DFT results

At the r2SCAN level, YScSeS (space group R3m, #160) shows a ρλ along the worst axis of 149 ×10⁻¹⁶ Ω m².
At the r2SCAN level, Zr2Zn3Al (space group P63/mmc) shows a ρλ along the worst axis of 45.8 ×10⁻¹⁶ Ω m².
According to r2SCAN, La3PdGa10 (space group Pmmm) has a ρλ along the worst axis of 74.0 ×10⁻¹⁶ Ω m².
At the r2SCAN level, Mg3HfZn4 (space group I4/mmm, #139) shows a ρλ along the worst axis of 16.7 ×10⁻¹⁶ Ω m².
At the r2SCAN level, NbRuPtGa (space group I-4m2) shows a ρλ along the worst axis of 88.0 ×10⁻¹⁶ Ω m².
At the r2SCAN level, Ho3Pd2Ga9 (space group Immm) shows a ρλ along the worst axis of 45.5 ×10⁻¹⁶ Ω m².
At the r2SCAN level, Zr3Au4 (space group I4/mmm, #139) shows a ρλ along the worst axis of 84.6 ×10⁻¹⁶ Ω m².
At the r2SCAN level, YMg2Al5 (space group I4/mmm) shows a ρλ along the worst axis of 14.4 ×10⁻¹⁶ Ω m².
According to r2SCAN, V3Ir5 (space group Cmmm, #65) has a ρλ along the worst axis of 17.4 ×10⁻¹⁶ Ω m².
At the r2SCAN level, Li2Mg2Rh2InGa (space group P-4m2, #115) shows a ρλ along the worst axis of 9.87 ×10⁻¹⁶ Ω m².
At the r2SCAN level, Sc8Si3Te4Se (space group R-3m, #166) shows a ρλ along the worst axis of 35.1 ×10⁻¹⁶ Ω m².
According to r2SCAN, Sc2Ni4GaGe3 (space group P-4m2, #115) has a ρλ along the worst axis of 14.9 ×10⁻¹⁶ Ω m² and a transport spin polarisation of 16 %.
At the r2SCAN level, LiLa2Al3 (space group R-3m, #166) shows a ρλ along the worst axis of 27.4 ×10⁻¹⁶ Ω m².
At the r2SCAN level, Zr4CoZn3 (space group P4/mmm) shows a ρλ along the worst axis of 82.1 ×10⁻¹⁶ Ω m².
According to r2SCAN, Hf2MnRu (space group P4/mmm) has a ρλ along the worst axis of 11.9 ×10⁻¹⁶ Ω m² and a transport spin polarisation of 9 %.
At the r2SCAN level, La2CoIr4As3 (space group P-4m2, #115) shows a ρλ along the worst axis of 69.9 ×10⁻¹⁶ Ω m² and a transport spin polarisation of 35 %.
According to r2SCAN, AlB2-type USi2 has a ρλ along the worst axis of 35.3 ×10⁻¹⁶ Ω m².
At the r2SCAN level, HfGa2 (space group Cmmm) shows a ρλ along the worst axis of 27.4 ×10⁻¹⁶ Ω m².
At the r2SCAN level, FeNi2Pd8 (space group C2/m, #12) shows a ρλ along the worst axis of 16.3 ×10⁻¹⁶ Ω m² and a transport spin polarisation of 58 %.
According to r2SCAN, YSc2SnB (space group P4/mmm, #123) has a ρλ along the worst axis of 87.8 ×10⁻¹⁶ Ω m².
According to r2SCAN, La5CoGe2 (space group Pbam, #55) has a ρλ along the worst axis of 46.8 ×10⁻¹⁶ Ω m² and a transport spin polarisation of -9 %.
At the r2SCAN level, Pa3Hg (space group P4/mmm, #123) shows a ρλ along the worst axis of 8.63 ×10⁻¹⁶ Ω m².
At the r2SCAN level, Nb3WMo2 (space group Imma, #74) shows a ρλ along the worst axis of 8.49 ×10⁻¹⁶ Ω m².
At the r2SCAN level, ScMoC2 (space group R-3m, #166) shows a ρλ along the worst axis of 11.6 ×10⁻¹⁶ Ω m².